compound, symmetry, method, remark, net moment [μB/atom]
ordered Cd0.2Zn0.8Te, No. 119, r2SCAN+rVV10, -, 0.00
YTiP, No. 129, r²SCAN, -, 0.18
YBCO (Ba2YCu3O7), -, GGA-PBEsol, -, 0.00
CdZn2S3, No. 44, HSE06, -, 0.00
KIO4, I41/a, HSE06, -, 0.00
SiAs2Te4, No. 166, vdW-DF3-opt2, -, 0.00
Ag8Cd, No. 139, r²SCAN, -, 0.00
Sr2GeSe2S2, No. 40, r²SCAN, -, 0.00
MgCo2, No. 227, r²SCAN, -, 1.07
PrZrIr, No. 129, r²SCAN, 4f moments left out, 0.00
TaMn2 Laves phase, -, r²SCAN, -, 0.00
La3SnS6, No. 8, r2SCAN+rVV10, -, 0.00
Zr4Co2N, No. 227, r²SCAN, -, 0.00
FeZn, P4/mmm, r²SCAN, -, 1.26
Mg6Rh5, Immm, r²SCAN, -, 0.00
PtTe, R-3m, vdW-DF-cx, -, 0.00
FeB2 (iron diboride), No. 62, GGA-PBEsol, -, 0.00
Zr2Mn3Ni, R-3m, r²SCAN, -, 1.23
RaSrDy4O8, No. 26, PBE0, 4f moments left out, 0.00
Ba4Zr3S10, No. 14, r2SCAN+rVV10, -, 0.00
BaTm2NiO5, Pnma, r²SCAN, 4f moments left out, 0.00
In7Te, No. 225, r2SCAN+rVV10, -, 0.00
SrBe3O4, No. 190, r2SCANh, -, 0.00
ZrCu3Si2, C2/m, r2SCAN+rVV10, -, 0.00